Computed values

Cu2ZnSnTe2Se2 in C2, at 300 K
functional: r²SCAN+rVV10
frequency below which phonons contribute 50% of κ$_L$: 32 cm-1
frequency below which phonons contribute 90% of κ$_L$: 72 cm-1